Computed values

With DFT (PBEsol), we obtain for SnZrPb₂O₆ in I4/m an electron band mass of 0.30 m_e.